Relaxed structures from a DFT study of N on O's site near the interface of SiO2 on the polar faces of Al0.25Ga0.75N

They can include metastable forms and reference structures, such as a clean host or a free molecule. Learned potentials proposed many of the starting structures, and made any amorphous part.

A periodic cell (Al20Ga59H6N76O72Si33, charge -1), relaxed in HSE06:
266
Lattice="11.4786 0 0 -0.4415 11.4701 0 0.8757 -0.6175 24.9292" pbc="T T T"
N 2.338 8.912 0.434
N 8.523 7.254 0.529
N 4.662 11.14 0.627
N 9.432 4.23 0.712
N 6.263 4.958 0.749
N 0.187 6.522 0.735
N 5.454 7.999 0.724
N 1.938 0.488 0.845
N 3.319 5.789 0.751
N 7.258 1.978 0.887
N 4.166 2.76 0.947
N 1.067 3.469 0.872
N 10.804 9.645 0.862
N 7.827 10.393 0.878
N 10.409 1.2 0.954
Ga 4.121 9.37 1.236
Ga 8.05 5.476 1.275
Ga 1.951 7.119 1.284
Ga 10.33 7.794 1.268
Ga 7.249 8.584 1.346
Al 1.107 10.138 1.29
Ga 6.834 0.159 1.385
Ga 3.785 0.921 1.354
Ga 9.049 2.467 1.431
Ga 11.186 4.775 1.368
Al 5.049 6.239 1.402
Al 0.639 1.723 1.464
Ga 5.935 3.246 1.515
Ga 2.823 4.045 1.453
Al 9.53 10.926 1.472
N 10.314 7.812 3.243
N 4.143 9.316 3.241
N 1.146 10.076 3.212
N 6.813 0.178 3.328
N 3.763 0.947 3.316
N 0.673 1.732 3.332
N 11.208 4.784 3.309
N 8.068 5.538 3.265
N 5.04 6.307 3.301
N 2.009 7.111 3.272
N 7.193 8.572 3.289
N 9.487 10.878 3.341
N 9.013 2.497 3.37
N 5.94 3.295 3.427
N 2.845 4.091 3.383
Ga 1.987 0.414 3.912
Ga 10.367 1.216 3.944
Al 6.351 5.069 3.949
Al 3.294 5.849 3.941
Ga 0.21 6.575 3.91
Ga 8.552 7.311 3.926
Al 5.455 8.077 3.901
Al 2.423 8.853 3.914
Ga 10.832 9.589 3.9
Ga 7.697 10.362 3.946
Ga 4.611 11.107 3.949
Ga 7.246 1.967 3.99
Ga 4.155 2.753 3.983
Ga 1.067 3.531 3.974
Ga 9.432 4.306 3.953
N 6.355 5.083 5.84
N 3.264 5.876 5.841
N 5.448 8.128 5.81
N 2.446 8.851 5.837
N 10.828 9.61 5.849
N 1.975 0.438 5.855
N 10.36 1.219 5.873
N 7.227 1.946 5.92
N 4.143 2.764 5.917
N 1.031 3.558 5.903
N 9.489 4.327 5.897
N 0.241 6.561 5.877
N 8.568 7.348 5.875
N 7.658 10.409 5.896
N 4.634 11.11 5.908
Al 6.799 0.193 6.508
Ga 3.74 0.948 6.509
Ga 0.656 1.736 6.489
Ga 9.022 2.508 6.469
Ga 5.933 3.298 6.513
Ga 2.812 4.09 6.504
Al 11.231 4.822 6.506
Ga 8.112 5.565 6.543
Al 1.973 7.109 6.49
Ga 10.356 7.832 6.501
Ga 7.21 8.603 6.527
Al 4.178 9.357 6.502
Ga 1.112 10.128 6.52
Ga 9.472 10.886 6.454
Ga 5.035 6.354 6.558
N 6.793 0.224 8.397
N 0.685 1.708 8.422
N 9.018 2.507 8.38
N 2.839 4.079 8.432
N 11.238 4.824 8.391
N 1.986 7.133 8.388
N 10.335 7.856 8.44
N 4.226 9.346 8.409
N 9.473 10.885 8.38
N 3.716 1.009 8.452
N 5.903 3.348 8.457
N 8.063 5.543 8.485
N 5.079 6.364 8.544
N 7.178 8.579 8.486
N 1.121 10.205 8.498
Al 4.143 2.817 8.946
Ga 10.346 1.223 8.969
Ga 7.248 2.03 9.031
Ga 9.465 4.286 9.04
Ga 7.691 10.391 8.995
Al 1.997 0.517 9.054
Ga 1.068 3.521 9.074
Ga 0.227 6.614 9.089
Ga 8.567 7.327 9.12
Ga 2.471 8.884 9.103
Ga 10.789 9.633 9.058
Ga 4.595 11.146 9.082
Al 6.34 5.075 9.17
Ga 3.276 5.858 9.173
Al 5.458 8.119 9.215
N 4.103 2.875 10.764
N 10.321 1.235 10.862
N 9.486 4.216 10.941
N 7.725 10.393 10.903
N 2.013 0.558 11.002
N 7.293 2.046 10.979
N 1.015 3.43 11.011
N 0.281 6.659 11.01
N 8.596 7.301 11.047
N 10.808 9.673 11.041
N 4.586 11.157 11.045
N 6.332 5.048 11.132
N 3.206 5.915 11.131
N 2.497 8.957 11.07
N 5.411 8.176 11.186
Ga 1.121 10.213 11.359
Ga 6.842 0.239 11.499
Ga 3.852 1.14 11.509
Ga 5.835 3.2 11.55
Ga 11.251 4.823 11.549
Ga 9.45 10.942 11.5
Al 0.552 1.66 11.585
Al 9.059 2.484 11.572
Ga 7.277 8.604 11.63
Ga 2.776 4.049 11.667
Ga 8.187 5.484 11.684
Al 1.954 7.226 11.764
Ga 10.367 7.834 11.799
Ga 4.987 6.333 11.9
Al 4.166 9.509 11.997
O 5.023 2.017 12.944
O 11.654 0.888 13.127
O 9.312 2.116 13.248
H 2.823 3.832 13.175
O 6.946 -0.041 13.253
O 11.311 5.058 13.333
H 10.416 7.971 13.325
O 8.615 5.117 13.401
O 2.041 7.816 13.406
O 7.587 8.902 13.384
O 4.955 6.132 13.743
O 9.005 11.023 13.81
Si 10.256 1.022 13.953
N 3.93 9.76 13.981
Si 7.415 10.358 14.01
Si 9.996 5.092 14.233
Si 5.014 2.091 14.577
Si 2.759 8.618 14.616
O 6.191 3.162 14.943
O 3.532 2.538 15.023
O 3.003 5.087 15.218
Si 4.235 6.165 15.19
O 9.947 6.375 15.241
O 5.228 0.673 15.251
O 10.096 3.866 15.286
Si 4.889 10.529 15.302
O 6.505 10.172 15.356
O 10.644 1.34 15.479
O 3.584 7.587 15.53
O 1.671 9.225 15.688
O 1.08 3.19 15.768
Si 2.631 3.629 15.789
O 7.669 5.217 15.99
Si 11.015 2.818 16.056
Si 7.039 3.719 16.205
Si 8.797 6.352 16.354
O 5.177 5.988 16.521
O 10.726 9.248 16.5
O 8.37 7.917 16.552
O 8.147 2.658 16.694
O 4.354 10.237 16.857
Si 0.785 9.086 17.03
Si 9.295 9.064 17.23
O 3.074 3.615 17.319
O 8.477 10.454 17.394
O 6.027 3.793 17.473
O 10.571 2.775 17.627
O 9.38 5.893 17.799
Si 5.596 5.289 17.919
O 0.957 7.687 17.883
Si 9.008 2.619 18.075
O 1.147 10.295 18.084
Si 4.59 10.744 18.395
O 6.608 -0.448 18.596
Si 8.194 -0.309 18.68
O 4.275 0.69 18.735
Si 3.013 4.321 18.746
O 6.889 5.895 18.727
O 9.709 8.645 18.74
O 8.687 1.22 18.787
O 4.353 5.219 18.942
O 1.712 5.277 18.869
Si 8.431 5.425 19.02
O 8.574 3.808 19.101
Si 1.325 6.813 19.21
O 4.11 9.619 19.5
Si 0.978 10.751 19.64
O 3.018 3.059 19.729
Si 3.467 1.519 19.89
O 2.651 7.434 19.897
O 2.047 0.723 19.995
Si 9.692 9.62 20.032
O 8.291 10.413 20.027
O 10.885 10.713 20.021
O 11.577 6.736 20.297
O 8.969 6.123 20.369
Si 3.1 8.852 20.526
O 1.731 9.713 20.62
Si 10.17 6.961 21.054
O 4.425 1.656 21.192
O 9.867 8.545 21.207
O 5.807 -0.31 22.118
O 3.587 8.573 22.066
Si 5.28 1.156 22.456
O 10.129 6.477 22.634
O 6.471 1.998 23.173
O 6.137 8.698 23.222
O 5.35 4.226 23.279
O 11.513 4.333 23.321
O 1.545 7.407 23.293
O 10.242 1.973 23.422
O 8.798 4.128 23.407
O 2.773 4.799 23.376
O 7.434 6.324 23.434
O 1.576 0.932 23.523
Si 2.747 8.438 23.475
O 8.25 -0.498 23.612
O 4.146 0.833 23.648
O 4.718 6.665 23.568
O 8.76 8.399 23.6
O 2.187 9.97 23.587
Ga 6.065 10.439 23.584
O 10.378 10.398 23.633
Ga 7.032 3.733 23.697
Ga 1.204 5.655 23.708
Si 8.985 6.818 23.723
Si 10.237 3.519 23.825
Ga 11.319 0.642 23.901
Si 4.226 5.143 23.885
Si 6.183 7.294 23.881
Si 2.795 0.043 24.013
Si 8.909 9.92 24.038
H 8.118 1.318 24.793
H 1.97 2.845 24.777
H 11.613 9.114 24.771
H 5.084 2.158 24.859

A periodic cell (Al20Ga59H6N76O72Si33, charge -2, net moment 1 μB), relaxed in HSE06:
266
Lattice="11.4786 0 0 -0.4415 11.4701 0 0.8757 -0.6175 24.9292" pbc="T T T"
N 2.343 8.846 0.435
N 8.517 7.186 0.497
N 4.657 11.077 0.611
N 9.434 4.168 0.691
N 6.262 4.894 0.743
N 3.321 5.721 0.734
N 0.191 6.459 0.715
N 5.444 7.935 0.711
N 1.93 0.432 0.844
N 10.795 9.577 0.844
N 10.405 1.14 0.933
N 7.256 1.914 0.875
N 4.163 2.694 0.939
N 1.065 3.403 0.856
N 7.818 10.334 0.868
Ga 4.121 9.309 1.239
Ga 3.779 0.855 1.347
Ga 8.052 5.412 1.264
Ga 1.954 7.05 1.281
Ga 10.326 7.725 1.252
Ga 7.245 8.52 1.33
Al 1.1 10.074 1.272
Ga 6.827 0.097 1.381
Ga 9.047 2.404 1.419
Ga 2.821 3.976 1.443
Ga 11.187 4.712 1.356
Al 5.046 6.174 1.397
Al 0.632 1.66 1.459
Ga 5.934 3.177 1.508
Al 9.526 10.862 1.455
N 8.066 5.461 3.247
N 10.311 7.732 3.221
N 4.143 9.241 3.228
N 1.144 9.995 3.191
N 6.809 0.102 3.317
N 3.761 0.867 3.299
N 0.668 1.655 3.318
N 11.208 4.708 3.291
N 5.038 6.23 3.29
N 2.01 7.029 3.259
N 7.192 8.495 3.269
N 9.485 10.804 3.318
N 9.011 2.421 3.353
N 5.939 3.218 3.413
N 2.845 4.012 3.367
Ga 1.984 0.333 3.901
Ga 10.364 1.137 3.939
Ga 9.431 4.226 3.942
Al 6.351 4.989 3.941
Al 3.293 5.766 3.938
Ga 0.208 6.497 3.904
Ga 8.55 7.234 3.915
Al 5.455 8.002 3.892
Al 2.422 8.773 3.902
Ga 10.828 9.513 3.882
Ga 7.698 10.287 3.937
Ga 4.608 11.031 3.947
Ga 7.244 1.891 3.986
Ga 4.154 2.669 3.973
Ga 1.066 3.45 3.964
N 1.971 0.341 5.831
N 6.357 4.99 5.826
N 3.266 5.778 5.833
N 5.449 8.045 5.793
N 2.451 8.754 5.813
N 10.823 9.522 5.819
N 10.357 1.128 5.858
N 7.226 1.859 5.907
N 4.142 2.663 5.895
N 1.033 3.463 5.883
N 9.488 4.236 5.876
N 0.241 6.471 5.866
N 8.566 7.26 5.856
N 7.662 10.325 5.879
N 4.632 11.021 5.893
Al 6.797 0.103 6.503
Ga 3.729 0.849 6.516
Ga 0.656 1.636 6.487
Ga 9.024 2.415 6.466
Ga 5.922 3.203 6.516
Ga 2.817 3.979 6.495
Al 11.231 4.721 6.487
Ga 8.115 5.475 6.533
Ga 5.044 6.269 6.542
Al 1.979 7.019 6.482
Ga 10.352 7.753 6.49
Ga 7.211 8.521 6.518
Al 4.176 9.271 6.5
Ga 1.111 10.027 6.505
Ga 9.478 10.794 6.462
N 6.793 0.13 8.378
N 3.69 0.888 8.439
N 0.684 1.595 8.405
N 9.024 2.41 8.369
N 2.846 3.946 8.414
N 11.237 4.704 8.364
N 1.994 7.025 8.381
N 10.332 7.769 8.419
N 4.225 9.255 8.399
N 1.126 10.069 8.446
N 9.488 10.781 8.382
N 5.886 3.243 8.451
N 8.069 5.448 8.468
N 5.095 6.274 8.517
N 7.18 8.493 8.464
Ga 10.353 1.121 8.981
Ga 7.248 1.931 9.019
Al 4.13 2.668 8.99
Ga 9.465 4.185 9.036
Ga 0.203 6.498 9.013
Ga 7.694 10.306 8.996
Al 1.969 0.357 9.089
Ga 1.072 3.397 9.069
Ga 3.304 5.718 9.096
Ga 8.564 7.244 9.105
Ga 2.474 8.809 9.115
Ga 10.829 9.541 9.104
Ga 4.585 11.069 9.105
Al 6.345 4.972 9.154
Al 5.465 8.042 9.204
N 4.09 2.703 10.8
N 1.879 0.333 10.944
N 10.307 1.141 10.874
N 7.302 1.961 10.941
N 9.486 4.127 10.94
N 0.262 6.532 10.935
N 7.73 10.313 10.899
N 1.016 3.314 11.001
N 8.594 7.222 11.024
N 4.594 11.072 11.035
N 6.343 4.961 11.096
N 3.243 5.756 11.054
N 2.536 8.78 11.096
N 10.823 9.55 11.059
N 5.443 8.096 11.174
Al 1.976 7.041 11.372
Ga 6.825 0.17 11.489
Ga 5.832 3.103 11.542
Ga 11.258 4.698 11.544
Ga 9.471 10.834 11.474
Al 0.57 1.521 11.578
Al 9.046 2.388 11.561
Ga 7.3 8.539 11.642
Ga 2.798 3.876 11.659
Ga 8.188 5.411 11.658
Ga 1.138 10.061 11.749
Ga 3.714 0.974 11.771
Ga 5.011 6.253 11.827
Ga 10.365 7.752 11.762
Al 4.221 9.464 11.98
O 5.233 2.126 13.012
O 6.986 -0.093 13.241
O 11.646 0.954 13.188
H 2.792 3.86 13.184
O 9.264 2.106 13.255
O 11.349 5.093 13.305
H 10.447 7.79 13.286
O 8.653 5.197 13.391
O 7.625 8.873 13.398
O 1.414 9.506 13.473
O 4.904 6.102 13.662
O 9.046 11.013 13.851
Si 10.237 1.048 13.973
Si 7.478 10.344 14.015
N 4.08 9.894 14.075
Si 10.035 5.191 14.208
O 2.908 7.538 14.512
Si 2.584 9.152 14.523
Si 5.142 2.238 14.606
O 6.267 3.396 14.868
Si 3.945 6.353 14.93
O 3.655 2.647 15.125
O 2.9 5.139 15.217
O 10.016 6.501 15.198
O 5.436 0.842 15.33
O 10.105 3.983 15.278
Si 5.031 10.681 15.339
O 6.628 10.243 15.404
O 10.547 1.427 15.517
O 1.073 3.16 15.75
Si 2.614 3.669 15.801
O 7.611 5.611 15.883
O 1.988 9.417 16.024
Si 10.981 2.901 16.053
Si 6.995 4.102 16.099
O 4.821 6.585 16.347
Si 8.84 6.638 16.269
O 8.554 8.236 16.478
O 10.895 9.536 16.558
O 8.036 3.053 16.729
O 4.493 10.386 16.907
O 5.816 4.298 17.193
Si 0.903 9.276 17.183
Si 9.435 9.364 17.239
O 2.914 3.747 17.369
O 8.597 10.742 17.433
O 10.49 2.977 17.622
Si 5.418 5.788 17.664
O 9.309 6.144 17.743
O 0.947 7.813 17.934
Si 8.918 2.93 18.073
O 1.234 10.431 18.294
Si 4.681 10.86 18.449
O 6.762 6.29 18.503
O 6.696 -0.334 18.686
Si 8.264 -0.055 18.71
Si 3.026 4.53 18.745
O 4.352 0.8 18.809
O 8.586 1.522 18.781
O 4.242 5.607 18.756
O 9.811 8.934 18.764
Si 8.267 5.748 18.914
O 1.691 5.413 19.026
O 8.436 4.132 19.078
Si 1.265 6.957 19.28
O 4.194 9.694 19.525
Si 1.528 -0.465 19.799
O 3.315 3.307 19.753
Si 3.569 1.717 19.915
O 2.08 1.042 19.988
O 2.511 7.682 20.005
Si 9.774 9.852 20.099
O 8.426 10.728 20.063
O 11.011 10.89 20.229
O 8.768 6.459 20.276
O 11.449 6.861 20.273
Si 3.158 9.034 20.603
O 1.959 10.101 20.814
Si 10.046 7.124 21.014
O 9.835 8.718 21.238
O 4.465 1.739 21.264
O 5.828 -0.319 22.1
O 3.644 8.624 22.119
Si 5.29 1.13 22.489
O 10.035 6.485 22.534
O 5.364 4.197 23.245
O 6.128 8.645 23.211
O 6.469 1.947 23.256
O 11.476 4.34 23.289
O 1.599 7.332 23.251
O 10.265 1.939 23.384
O 8.795 4.091 23.395
O 2.775 4.707 23.365
O 7.399 6.263 23.421
O 1.573 0.864 23.501
Si 2.773 8.383 23.495
O 8.24 -0.552 23.596
O 4.142 0.738 23.645
O 4.686 6.618 23.556
O 8.72 8.344 23.606
O 2.132 9.883 23.647
O 10.364 10.344 23.632
Ga 6.054 10.386 23.569
Ga 7.032 3.7 23.713
Ga 1.223 5.597 23.694
Si 8.95 6.76 23.696
Si 10.237 3.481 23.806
Ga 11.312 0.589 23.887
Si 4.224 5.081 23.87
Si 6.157 7.241 23.873
Si 2.779 -0.03 24.014
Si 8.894 9.865 24.032
H 8.103 1.254 24.781
H 1.973 2.775 24.763
H 11.61 9.05 24.754
H 5.101 2.093 24.852

A periodic cell (Al20Ga59H6N76O72Si33, charge +3), relaxed in HSE06:
266
Lattice="11.4786 0 0 -0.4415 11.4701 0 0.8757 -0.6175 24.9292" pbc="T T T"
N 8.497 7.179 0.55
N 2.31 8.834 0.487
N 4.632 11.067 0.599
N 9.413 4.161 0.693
N 6.246 4.9 0.75
N 3.303 5.72 0.732
N 0.168 6.448 0.725
N 5.43 7.946 0.705
N 1.91 0.438 0.886
N 10.387 1.139 0.945
N 7.233 1.913 0.874
N 4.144 2.696 0.945
N 1.046 3.404 0.855
N 10.767 9.569 0.87
N 7.794 10.338 0.891
Ga 10.307 7.718 1.242
Ga 4.106 9.307 1.22
Ga 6.799 0.099 1.348
Ga 3.767 0.856 1.318
Ga 11.162 4.702 1.334
Ga 8.035 5.4 1.255
Ga 1.93 7.03 1.271
Ga 7.223 8.525 1.321
Al 1.065 10.084 1.278
Ga 9.023 2.399 1.394
Ga 2.802 3.978 1.415
Al 5.029 6.182 1.372
Al 9.504 10.866 1.446
Al 0.607 1.67 1.454
Ga 5.916 3.18 1.487
N 8.052 5.462 3.245
N 10.296 7.737 3.229
N 4.125 9.247 3.237
N 1.122 10.005 3.212
N 6.786 0.11 3.312
N 3.747 0.876 3.304
N 0.646 1.666 3.327
N 8.989 2.426 3.348
N 11.187 4.709 3.287
N 5.023 6.239 3.282
N 1.99 7.032 3.265
N 7.174 8.502 3.273
N 9.466 10.812 3.324
N 5.922 3.224 3.408
N 2.828 4.017 3.359
Ga 10.803 9.518 3.843
Ga 1.967 0.349 3.854
Ga 10.339 1.149 3.897
Ga 7.226 1.899 3.942
Ga 4.14 2.683 3.926
Ga 1.05 3.464 3.921
Ga 9.411 4.231 3.903
Al 6.338 4.994 3.896
Al 3.279 5.77 3.89
Ga 0.188 6.497 3.854
Ga 8.53 7.234 3.868
Al 5.44 8.006 3.853
Al 2.403 8.777 3.867
Ga 7.676 10.294 3.884
Ga 4.592 11.037 3.903
N 1.958 0.367 5.828
N 10.335 1.147 5.847
N 6.35 4.997 5.801
N 3.254 5.789 5.808
N 0.222 6.476 5.846
N 8.546 7.263 5.831
N 5.439 8.051 5.784
N 2.43 8.765 5.823
N 10.797 9.537 5.814
N 7.212 1.875 5.891
N 4.137 2.688 5.886
N 1.02 3.483 5.863
N 9.468 4.248 5.862
N 7.644 10.336 5.856
N 4.62 11.034 5.901
Al 6.8 0.124 6.429
Ga 3.723 0.884 6.42
Ga 0.63 1.67 6.405
Ga 9.002 2.44 6.41
Ga 2.799 3.998 6.422
Al 11.206 4.729 6.426
Al 1.953 7.009 6.402
Ga 10.329 7.749 6.399
Ga 7.214 8.532 6.438
Al 4.169 9.276 6.417
Ga 1.08 10.053 6.403
Ga 9.447 10.818 6.385
Ga 5.924 3.222 6.452
Ga 8.101 5.484 6.481
Ga 5.036 6.261 6.453
N 6.805 0.155 8.347
N 9 2.437 8.344
N 11.211 4.711 8.327
N 1.969 7.01 8.35
N 9.448 10.816 8.348
N 3.698 0.936 8.417
N 0.663 1.642 8.36
N 5.899 3.269 8.433
N 2.834 3.976 8.376
N 10.308 7.768 8.353
N 7.195 8.512 8.426
N 4.214 9.257 8.394
N 1.091 10.112 8.431
N 8.057 5.465 8.453
N 5.094 6.261 8.461
Al 1.952 0.43 8.902
Ga 10.334 1.164 8.88
Al 4.147 2.747 8.881
Ga 0.152 6.493 8.923
Ga 2.414 8.79 8.872
Ga 10.751 9.535 8.927
Ga 7.675 10.315 8.929
Ga 4.609 11.102 8.885
Ga 7.244 1.965 8.965
Ga 1.06 3.447 8.994
Ga 9.446 4.206 8.992
Ga 3.319 5.727 9.015
Ga 8.562 7.242 9.041
Al 5.505 7.993 9.044
Al 6.349 4.991 9.116
N 4.114 2.774 10.742
N 10.331 1.181 10.797
N 1.963 0.436 10.865
N 7.289 1.958 10.947
N 9.468 4.142 10.919
N 0.211 6.543 10.858
N 10.775 9.572 10.929
N 7.693 10.343 10.909
N 4.586 11.094 10.941
N 1.031 3.372 10.956
N 3.257 5.797 11.015
N 8.602 7.241 10.989
N 5.468 8.064 11.033
N 2.425 8.796 11.03
N 6.327 4.989 11.125
Ga 3.749 1.014 11.19
Al 1.921 7.008 11.203
Ga 1.059 10.114 11.188
Al 4.179 9.336 11.304
Ga 9.472 10.891 11.322
Ga 6.823 0.187 11.41
Al 0.566 1.613 11.473
Al 9.06 2.409 11.512
Ga 5.852 3.139 11.536
Ga 11.228 4.724 11.516
Ga 2.778 3.952 11.621
Ga 7.311 8.526 11.554
Ga 8.196 5.429 11.661
Ga 10.365 7.751 11.71
Ga 4.992 6.269 11.846
O 5.235 2.146 13.041
O 11.767 0.977 13.075
H 2.887 3.9 13.144
O 9.299 2.049 13.198
H 10.559 7.945 13.225
O 6.926 -0.204 13.322
O 11.357 5.18 13.259
O 8.678 5.289 13.393
O 7.623 8.821 13.362
O 3.857 9.794 13.573
O 4.826 6.509 13.699
O 9.186 11.012 13.701
Si 10.384 1.094 13.892
Si 7.779 10.246 13.982
Si 10.065 5.235 14.212
Si 5.155 2.525 14.601
N 4.241 10.166 14.647
Si 6.204 -0.185 14.812
O 6.324 3.586 14.897
O 3.679 2.874 15.088
O 10.144 3.954 15.196
Si 4.258 6.438 15.214
O 10.092 6.507 15.245
O 2.99 5.41 15.253
O 5.538 1.099 15.395
O 10.739 1.441 15.413
O 6.986 10.448 15.428
O 3.738 7.958 15.615
O 1.142 3.36 15.706
Si 2.654 3.912 15.824
Si 11.077 2.939 16.003
O 7.816 5.479 16.04
Si 7.164 4.002 16.229
Si 3.428 9.374 16.225
O 1.874 9.62 16.251
Si 8.98 6.576 16.401
O 5.244 6.225 16.486
O 8.563 8.154 16.583
O 10.829 9.523 16.637
O 8.184 2.839 16.671
O 4.305 10.157 17.287
O 3.042 3.897 17.355
O 6.082 4.033 17.437
Si 9.394 9.304 17.378
Si 0.751 9.362 17.434
O 8.513 10.645 17.529
O 10.617 2.891 17.562
Si 5.664 5.522 17.913
O 9.517 6.138 17.859
Si 9.058 2.788 18.057
O 0.993 7.895 18.089
O 1.047 10.541 18.489
O 6.647 -0.282 18.702
O 6.972 6.126 18.676
Si 8.242 -0.114 18.819
O 8.705 1.424 18.822
Si 3.082 4.54 18.819
Si 4.645 10.847 18.798
O 4.41 5.476 18.915
O 9.869 8.942 18.88
O 4.245 0.745 18.989
O 8.633 4.01 19.03
O 1.781 5.475 19.027
Si 8.499 5.625 19.022
Si 1.345 6.982 19.413
O 3.186 3.253 19.754
O 4.27 9.693 19.853
Si 1.423 -0.457 20.049
Si 3.479 1.712 20.093
O 2.632 7.661 20.098
O 8.334 10.618 20.159
O 2.013 1.023 20.257
Si 9.725 9.806 20.26
O 8.965 6.269 20.407
O 11.569 6.876 20.428
O 10.913 10.883 20.485
Si 3.15 9.008 20.815
O 1.892 10.017 20.924
Si 10.15 7.059 21.163
O 9.8 8.63 21.336
O 4.437 1.826 21.375
O 5.837 -0.271 22.078
O 3.632 8.649 22.312
Si 5.283 1.145 22.558
O 10.129 6.469 22.687
O 5.355 4.19 23.235
O 6.156 8.629 23.161
O 6.449 1.946 23.346
O 11.499 4.262 23.295
O 1.551 7.318 23.299
O 10.207 1.907 23.406
O 8.794 4.101 23.399
O 2.766 4.714 23.355
O 7.407 6.244 23.437
O 1.557 0.866 23.523
Ga 6.042 10.364 23.526
O 8.223 -0.568 23.607
O 4.692 6.613 23.569
Si 2.697 8.37 23.624
O 4.135 0.661 23.681
Ga 7.027 3.723 23.712
Ga 1.197 5.566 23.693
O 8.706 8.32 23.663
O 10.349 10.325 23.662
Si 10.222 3.456 23.802
Si 8.95 6.739 23.758
O 2.019 9.86 23.753
Ga 11.29 0.579 23.883
Si 4.217 5.081 23.855
Si 6.162 7.238 23.854
Si 2.741 -0.046 24.053
Si 8.875 9.851 24.052
H 8.074 1.263 24.778
H 1.946 2.769 24.76
H 11.583 9.053 24.78
H 5.111 2.108 24.86
